Crystal  Space group  Functional  Result  expt.
cubic potassium hexafluorochromate(IV)  -  r2SCAN+U  mass density 3.00 g/cm^3; E_compound − E_competing phases 16 meV/atom  -
CsCaBr2Cl  Imma  DFT (PBE)  mass density 3.38 g/cm^3; E_compound − E_competing phases -1 meV/atom; cohesion energy 3.47 eV atom⁻¹  -
CuHgO2  P21/c  r2SCAN+rVV10  mass density 9.66 g/cm^3; E_compound − E_competing phases 34 meV/atom; cohesion energy 3.21 eV atom⁻¹  -
Zr4N5  I4/m  DFT (r2SCAN)  mass density 6.14 g/cm^3; E_compound − E_competing phases 47 meV/atom; cohesion energy 6.98 eV atom⁻¹; density of states at the Fermi energy 0.19 per eV per atom  -
L21 Co2NbAl  -  r2SCAN+rVV10  mass density 7.61 g/cm^3; E_compound − E_competing phases -123 meV/atom; cohesion energy 5.58 eV atom⁻¹; density of states at the Fermi energy 0.20 per eV per atom  -
ThNiP2  P21/m  DFT (r2SCAN)  mass density 8.16 g/cm^3; cohesion energy 5.44 eV atom⁻¹; density of states at the Fermi energy 0.409 per eV per atom  -
Cs3Cr2Cl9  R3m  DFT (r2SCAN)  mass density 3.32 g/cm^3; E_compound − E_competing phases 7 meV/atom; cohesion energy 3.41 eV atom⁻¹  -
AlPO4  Fddd  r2SCAN+rVV10  mass density 1.64 g/cm^3; E_compound − E_competing phases 49 meV/atom; cohesion energy 5.95 eV atom⁻¹  AlPO4 (berlinite, hexagonal, P3121): density 2.618 g/cm³ (X-ray)
Cs2Ni3Sb4  Cmcm  DFT (r2SCAN)  mass density 5.64 g/cm^3; E_compound − E_competing phases 148 meV/atom; cohesion energy 3.07 eV atom⁻¹; density of states at the Fermi energy 0.42 per eV per atom  -
Fe4Rh  I4/m  DFT (r2SCAN)  mass density 8.75 g/cm^3; E_compound − E_competing phases 7 meV/atom; cohesion energy 4.95 eV atom⁻¹; density of states at the Fermi energy 0.44 per eV per atom  -
CuAu II  -  DFT (r2SCAN)  mass density 14.88 g/cm^3; E_compound − E_competing phases -4 meV/atom; cohesion energy 3.71 eV atom⁻¹; density of states at the Fermi energy 0.28 per eV per atom  CuAu (tetra-auricupride, P4/mmm): density 15.03 g/cm³
CsScI3  P63/mmc  hybrid DFT (HSE06)  mass density 4.39 g/cm^3  -
HfOsPtSi  C2/m  DFT (r2SCAN)  mass density 15.75 g/cm^3; E_compound − E_competing phases 55 meV/atom; cohesion energy 7.05 eV atom⁻¹; density of states at the Fermi energy 0.60 per eV per atom  -
Tl5S2Br  P3m1  r2SCAN+rVV10  mass density 7.76 g/cm^3; cohesion energy 2.92 eV atom⁻¹; density of states at the Fermi energy 0.024 per eV per atom  -
MnFeNiAs  Cmcm  DFT (r2SCAN)  mass density 7.54 g/cm^3; cohesion energy 4.09 eV atom⁻¹; density of states at the Fermi energy 0.428 per eV per atom  -
Pu2Mo3Si4  P21/c  DFT (r2SCAN)  mass density 9.69 g/cm^3; E_compound − E_competing phases -28 meV/atom; cohesion energy 5.23 eV atom⁻¹; density of states at the Fermi energy 0.78 per eV per atom  -